First-principles data

When a gain peak (mostly the antisymmetric deformation of CH3 bonded to O) in the infrared difference spectrum (after less before, reacting groups only, field normal to the surface, 20 cm-1 line width) of the step O-H* + SiMe3(OMe) → O-SiMe2(OMe)* + CH4 on amorphous SiO2 with 4.1 OH per nm² (1.5 nm² cell) is calculated with r2SCAN+rVV10 (remark: such values missed their lab check in r2SCAN+rVV10; one small patch, and a learned potential made the glass; the product may have lower forms), the harmonic normal-mode frequency is 1482 cm-1.